First-principles data

Ga2 Hg1 Se2 (space group R-3m) by PBEsol -> electron effective mass m* 0.11 mₑ
Ag1 Al1 Si1 Te4 (space group I-4) by PBEsol -> electron effective mass m* 0.41 mₑ